Simulation summary

Sn(NH2)2F2 (space group C2/m), holes | r2SCAN+SOC | Seebeck coefficient at 600 K and a carrier concentration of 1e+18 cm⁻³ 752 uV/K | Seebeck coefficient at 600 K and a carrier concentration of 1e+19 cm⁻³ 554 uV/K | Seebeck coefficient at 600 K and a carrier concentration of 1e+20 cm⁻³ 355 uV/K | Seebeck coefficient at 600 K and a carrier concentration of 1e+21 cm⁻³ 155 uV/K
Mg4TiN4 (space group P-1), holes | HSE06+SOC | Seebeck coefficient at 600 K and a carrier concentration of 1e+18 cm⁻³ 785 uV/K | Seebeck coefficient at 600 K and a carrier concentration of 1e+19 cm⁻³ 586 uV/K | Seebeck coefficient at 600 K and a carrier concentration of 1e+20 cm⁻³ 388 uV/K | Seebeck coefficient at 600 K and a carrier concentration of 1e+21 cm⁻³ 192 uV/K
15R-SiC, mobile electrons | r2SCAN+SOC | Seebeck coefficient at 600 K and a carrier concentration of 1e+18 cm⁻³ -560 uV/K | Seebeck coefficient at 600 K and a carrier concentration of 1e+19 cm⁻³ -363 uV/K | Seebeck coefficient at 600 K and a carrier concentration of 1e+21 cm⁻³ -51 uV/K
MoBa₂O₃F₄ (space group Cc, no. 9), p-type transport | r2SCAN+SOC (remark: The holes are so heavy that they may hop rather than move in bands, which the calculation assumes) | Seebeck coefficient at 600 K and a carrier concentration of 1e+18 cm⁻³ 815 uV/K | Seebeck coefficient at 600 K and a carrier concentration of 1e+19 cm⁻³ 617 uV/K | Seebeck coefficient at 600 K and a carrier concentration of 1e+20 cm⁻³ 418 uV/K | Seebeck coefficient at 600 K and a carrier concentration of 1e+21 cm⁻³ 217 uV/K
AgGaTeSe (space group Cc), electrons | HSE06+SOC | Seebeck coefficient at 600 K and a carrier concentration of 1e+18 cm⁻³ -306 uV/K | Seebeck coefficient at 600 K and a carrier concentration of 1e+19 cm⁻³ -133 uV/K | Seebeck coefficient at 600 K and a carrier concentration of 1e+20 cm⁻³ -42 uV/K
Sn₂CaSrTe₄ (space group P2/m, no. 10), mobile electrons | HSE06+SOC | Seebeck coefficient at 600 K and a carrier concentration of 1e+18 cm⁻³ -475 uV/K | Seebeck coefficient at 600 K and a carrier concentration of 1e+19 cm⁻³ -287 uV/K | Seebeck coefficient at 600 K and a carrier concentration of 1e+20 cm⁻³ -152 uV/K | Seebeck coefficient at 600 K and a carrier concentration of 1e+21 cm⁻³ -75 uV/K
Cs2AgSbCl6 double perovskite (space group Fm-3m), holes | r2SCAN+SOC | Seebeck coefficient at 600 K and a carrier concentration of 1e+18 cm⁻³ 612 uV/K | Seebeck coefficient at 600 K and a carrier concentration of 1e+19 cm⁻³ 415 uV/K | Seebeck coefficient at 600 K and a carrier concentration of 1e+20 cm⁻³ 225 uV/K | Seebeck coefficient at 600 K and a carrier concentration of 1e+21 cm⁻³ 59 uV/K
Na2Cu4S3 (space group C2/m), holes | HSE06+SOC | Seebeck coefficient at 600 K and a carrier concentration of 1e+18 cm⁻³ 581 uV/K | Seebeck coefficient at 600 K and a carrier concentration of 1e+19 cm⁻³ 384 uV/K | Seebeck coefficient at 600 K and a carrier concentration of 1e+20 cm⁻³ 196 uV/K | Seebeck coefficient at 600 K and a carrier concentration of 1e+21 cm⁻³ 46 uV/K
anti-Ruddlesden–Popper Bi₂Ca₄O, mobile electrons | HSE06+SOC | Seebeck coefficient at 600 K and a carrier concentration of 1e+18 cm⁻³ -436 uV/K | Seebeck coefficient at 600 K and a carrier concentration of 1e+19 cm⁻³ -245 uV/K | Seebeck coefficient at 600 K and a carrier concentration of 1e+20 cm⁻³ -105 uV/K
AlZn₂O₂N (space group Cmc2₁, no. 36), p-type transport | r2SCAN+SOC | Seebeck coefficient at 600 K and a carrier concentration of 1e+18 cm⁻³ 750 uV/K | Seebeck coefficient at 600 K and a carrier concentration of 1e+19 cm⁻³ 552 uV/K | Seebeck coefficient at 600 K and a carrier concentration of 1e+20 cm⁻³ 359 uV/K | Seebeck coefficient at 600 K and a carrier concentration of 1e+21 cm⁻³ 199 uV/K
HfMg₂O₄ (space group C2/m, no. 12), mobile electrons | r2SCAN+SOC | Seebeck coefficient at 600 K and a carrier concentration of 1e+18 cm⁻³ -518 uV/K | Seebeck coefficient at 600 K and a carrier concentration of 1e+19 cm⁻³ -322 uV/K | Seebeck coefficient at 600 K and a carrier concentration of 1e+20 cm⁻³ -145 uV/K | Seebeck coefficient at 600 K and a carrier concentration of 1e+21 cm⁻³ -49 uV/K
pyrochlore Ta₂Sn₂O₇, mobile electrons | r2SCAN+SOC | Seebeck coefficient at 600 K and a carrier concentration of 1e+18 cm⁻³ -760 uV/K | Seebeck coefficient at 600 K and a carrier concentration of 1e+19 cm⁻³ -562 uV/K | Seebeck coefficient at 600 K and a carrier concentration of 1e+20 cm⁻³ -365 uV/K | Seebeck coefficient at 600 K and a carrier concentration of 1e+21 cm⁻³ -175 uV/K
Al2O3 (space group C2/m), electrons | r2SCAN+SOC | Seebeck coefficient at 600 K and a carrier concentration of 1e+18 cm⁻³ -466 uV/K | Seebeck coefficient at 600 K and a carrier concentration of 1e+19 cm⁻³ -271 uV/K | Seebeck coefficient at 600 K and a carrier concentration of 1e+20 cm⁻³ -104 uV/K
cubic Lu₂Ge₂O₇, mobile electrons | r2SCAN+SOC | Seebeck coefficient at 600 K and a carrier concentration of 1e+18 cm⁻³ -442 uV/K | Seebeck coefficient at 600 K and a carrier concentration of 1e+19 cm⁻³ -248 uV/K | Seebeck coefficient at 600 K and a carrier concentration of 1e+20 cm⁻³ -90 uV/K
Li₃GaB₂O₆ (space group P-1, no. 2), mobile electrons | r2SCAN+SOC | Seebeck coefficient at 600 K and a carrier concentration of 1e+18 cm⁻³ -526 uV/K | Seebeck coefficient at 600 K and a carrier concentration of 1e+19 cm⁻³ -330 uV/K | Seebeck coefficient at 600 K and a carrier concentration of 1e+20 cm⁻³ -149 uV/K | Seebeck coefficient at 600 K and a carrier concentration of 1e+21 cm⁻³ -37 uV/K
CdAg₂O₄ (space group I4₁/a, no. 88), mobile electrons | r2SCAN+SOC (remark: The undoped crystal's own electrons and holes change the coefficient by 10 μV/K or more up to 10¹⁹ per cm³ at 900 K, and the second set's often at heavier doping and lower temperature too. Those values hang on the gap, and on giving electrons and holes the same relaxation time. r2SCAN usually makes a gap too narrow. HSE06 gives these bands a gap of 2.15 eV) | Seebeck coefficient at 600 K and a carrier concentration of 1e+18 cm⁻³ -696 uV/K | Seebeck coefficient at 600 K and a carrier concentration of 1e+19 cm⁻³ -498 uV/K | Seebeck coefficient at 600 K and a carrier concentration of 1e+20 cm⁻³ -301 uV/K | Seebeck coefficient at 600 K and a carrier concentration of 1e+21 cm⁻³ -122 uV/K
In2O3 (space group Pbca), holes | HSE06+SOC (remark: The holes are so heavy that they may hop rather than move in bands, which the calculation assumes) | Seebeck coefficient at 600 K and a carrier concentration of 1e+18 cm⁻³ 881 uV/K | Seebeck coefficient at 600 K and a carrier concentration of 1e+19 cm⁻³ 683 uV/K | Seebeck coefficient at 600 K and a carrier concentration of 1e+20 cm⁻³ 484 uV/K | Seebeck coefficient at 600 K and a carrier concentration of 1e+21 cm⁻³ 286 uV/K
Ga₂Ca₂Se₂S₃ (space group P-3m1, no. 164), mobile electrons | r2SCAN+SOC | Seebeck coefficient at 600 K and a carrier concentration of 1e+18 cm⁻³ -396 uV/K | Seebeck coefficient at 600 K and a carrier concentration of 1e+19 cm⁻³ -207 uV/K | Seebeck coefficient at 600 K and a carrier concentration of 1e+20 cm⁻³ -55 uV/K
SnHgCu₂Te₂S₂ (space group C2, no. 5), mobile electrons | HSE06+SOC | Seebeck coefficient at 600 K and a carrier concentration of 1e+18 cm⁻³ -296 uV/K | Seebeck coefficient at 600 K and a carrier concentration of 1e+19 cm⁻³ -148 uV/K | Seebeck coefficient at 600 K and a carrier concentration of 1e+20 cm⁻³ -96 uV/K
Al₂Fe₃Si₄ (space group Cmcm, no. 63), mobile electrons | r2SCAN+SOC (remark: The undoped crystal's own electrons and holes change the coefficient by 10 μV/K or more up to 10²¹ per cm³ at 300 K, up to 10²¹ at 600 K and up to 10²¹ at 900 K, and the second set's often at heavier doping and lower temperature too. Those values, of which some even have their sign reversed, hang on the overlap, and on giving electrons and holes the same relaxation time) | Seebeck coefficient at 600 K and a carrier concentration of 1e+18 cm⁻³ 2 uV/K | Seebeck coefficient at 600 K and a carrier concentration of 1e+19 cm⁻³ 2 uV/K | Seebeck coefficient at 600 K and a carrier concentration of 1e+20 cm⁻³ 2 uV/K | Seebeck coefficient at 600 K and a carrier concentration of 1e+21 cm⁻³ 5 uV/K
Bi2TeS2 (space group R3m), electrons | HSE06+SOC | Seebeck coefficient at 600 K and a carrier concentration of 1e+18 cm⁻³ -230 uV/K | Seebeck coefficient at 600 K and a carrier concentration of 1e+19 cm⁻³ -203 uV/K | Seebeck coefficient at 600 K and a carrier concentration of 1e+20 cm⁻³ -92 uV/K
AlCdSbS (space group R3m, no. 160), p-type transport | r2SCAN+SOC (remark: The undoped crystal's own electrons and holes change the coefficient by 10 μV/K or more up to 10¹⁸ per cm³ at 600 K and up to 10¹⁹ at 900 K, and the second set's often at heavier doping and lower temperature too. Those values hang on the gap, and on giving electrons and holes the same relaxation time. r2SCAN usually makes a gap too narrow. HSE06 gives these bands a gap of 0.83 eV) | Seebeck coefficient at 600 K and a carrier concentration of 1e+18 cm⁻³ 464 uV/K | Seebeck coefficient at 600 K and a carrier concentration of 1e+19 cm⁻³ 294 uV/K | Seebeck coefficient at 600 K and a carrier concentration of 1e+20 cm⁻³ 132 uV/K | Seebeck coefficient at 600 K and a carrier concentration of 1e+21 cm⁻³ 55 uV/K
As₂SeS₂ (space group P2₁/c, no. 14), mobile electrons | HSE06+SOC | Seebeck coefficient at 600 K and a carrier concentration of 1e+18 cm⁻³ -534 uV/K | Seebeck coefficient at 600 K and a carrier concentration of 1e+19 cm⁻³ -338 uV/K | Seebeck coefficient at 600 K and a carrier concentration of 1e+20 cm⁻³ -154 uV/K | Seebeck coefficient at 600 K and a carrier concentration of 1e+21 cm⁻³ -33 uV/K
Zn₃Te₂Se (space group Cc, no. 9), p-type transport | r2SCAN+SOC | Seebeck coefficient at 600 K and a carrier concentration of 1e+18 cm⁻³ 567 uV/K | Seebeck coefficient at 600 K and a carrier concentration of 1e+19 cm⁻³ 371 uV/K | Seebeck coefficient at 600 K and a carrier concentration of 1e+20 cm⁻³ 190 uV/K | Seebeck coefficient at 600 K and a carrier concentration of 1e+21 cm⁻³ 65 uV/K
In₂Ca₃P₄ (space group Pnnm, no. 58), p-type transport | HSE06+SOC | Seebeck coefficient at 600 K and a carrier concentration of 1e+18 cm⁻³ 486 uV/K | Seebeck coefficient at 600 K and a carrier concentration of 1e+19 cm⁻³ 294 uV/K | Seebeck coefficient at 600 K and a carrier concentration of 1e+20 cm⁻³ 142 uV/K | Seebeck coefficient at 600 K and a carrier concentration of 1e+21 cm⁻³ 62 uV/K
MgSnS₂O₈ (space group C2/m, no. 12), p-type transport | HSE06+SOC | Seebeck coefficient at 600 K and a carrier concentration of 1e+18 cm⁻³ 738 uV/K | Seebeck coefficient at 600 K and a carrier concentration of 1e+19 cm⁻³ 540 uV/K | Seebeck coefficient at 600 K and a carrier concentration of 1e+20 cm⁻³ 342 uV/K | Seebeck coefficient at 600 K and a carrier concentration of 1e+21 cm⁻³ 151 uV/K
La3PtGa5O14 (space group P321), holes | r2SCAN+SOC (remark: The holes are so heavy that they may hop rather than move in bands, which the calculation assumes) | Seebeck coefficient at 600 K and a carrier concentration of 1e+18 cm⁻³ 755 uV/K | Seebeck coefficient at 600 K and a carrier concentration of 1e+19 cm⁻³ 557 uV/K | Seebeck coefficient at 600 K and a carrier concentration of 1e+20 cm⁻³ 357 uV/K | Seebeck coefficient at 600 K and a carrier concentration of 1e+21 cm⁻³ 148 uV/K
PdTeI₂ (space group P-1, no. 2), mobile electrons | HSE06+SOC | Seebeck coefficient at 600 K and a carrier concentration of 1e+18 cm⁻³ -406 uV/K | Seebeck coefficient at 600 K and a carrier concentration of 1e+19 cm⁻³ -360 uV/K | Seebeck coefficient at 600 K and a carrier concentration of 1e+20 cm⁻³ -182 uV/K | Seebeck coefficient at 600 K and a carrier concentration of 1e+21 cm⁻³ -77 uV/K
CsI (space group Fm-3m), holes | r2SCAN+SOC | Seebeck coefficient at 600 K and a carrier concentration of 1e+18 cm⁻³ 776 uV/K | Seebeck coefficient at 600 K and a carrier concentration of 1e+19 cm⁻³ 578 uV/K | Seebeck coefficient at 600 K and a carrier concentration of 1e+20 cm⁻³ 381 uV/K | Seebeck coefficient at 600 K and a carrier concentration of 1e+21 cm⁻³ 190 uV/K
Y₄Na₅Si₄O₁₆F (space group I-4, no. 82), mobile electrons | HSE06+SOC | Seebeck coefficient at 600 K and a carrier concentration of 1e+18 cm⁻³ -497 uV/K | Seebeck coefficient at 600 K and a carrier concentration of 1e+19 cm⁻³ -302 uV/K | Seebeck coefficient at 600 K and a carrier concentration of 1e+20 cm⁻³ -127 uV/K
ScInSe2 (space group R3m), holes | HSE06+SOC | Seebeck coefficient at 600 K and a carrier concentration of 1e+18 cm⁻³ 199 uV/K | Seebeck coefficient at 600 K and a carrier concentration of 1e+19 cm⁻³ 218 uV/K | Seebeck coefficient at 600 K and a carrier concentration of 1e+20 cm⁻³ 76 uV/K
Ba2LaAg5Se6 (space group C2/m), electrons | HSE06+SOC | Seebeck coefficient at 600 K and a carrier concentration of 1e+18 cm⁻³ -561 uV/K | Seebeck coefficient at 600 K and a carrier concentration of 1e+19 cm⁻³ -363 uV/K | Seebeck coefficient at 600 K and a carrier concentration of 1e+20 cm⁻³ -170 uV/K | Seebeck coefficient at 600 K and a carrier concentration of 1e+21 cm⁻³ -41 uV/K